Formula & Space group & Case & Theory & Result \\
\hline
MoPAs & Cmc21 & biaxially strained by -1.5% in the (001) plane & DFT-HSE06 & density of states within about 0.2 eV of the Fermi level 0.101 states/eV per atom; energy relative to the unstrained cell 8.268 meV/atom; mean in-plane stress, positive in tension -5.845 GPa \\
Sr2Pd2Ag & Immm & +1.5% shear strain between [010] and [100] & TM & density of states within about 0.2 eV of the Fermi level 0.345 states/eV per atom; energy relative to the unstrained cell 0.688 meV/atom; shear stress 0.602 GPa \\
ZnSnBi2 & I-42d & +1.5% uniaxial strain along [001], other dimensions held & DFT-r2SCAN & density of states within about 0.2 eV of the Fermi level 0.060 states/eV per atom; energy relative to the unstrained cell 1.410 meV/atom; uniaxial stress, positive in tension 0.856 GPa \\
Ca2AuMg & P4/mmm & - & HISS+SOC & density of states within about 0.2 eV of the Fermi level 0.583 states/eV per atom; mean Fermi velocity 5.636 10⁵ m/s \\